Calculated properties

fcc Ir by PBEsol => electron mean free path at 300 K 9.090 nm